Calculated properties

Task: estimate the r2SCAN+D3(BJ)-ATM result for Sr6Te2S3Se in C2 (remark: doubtful).
Answer: mean electron effective mass 0.40 electron masses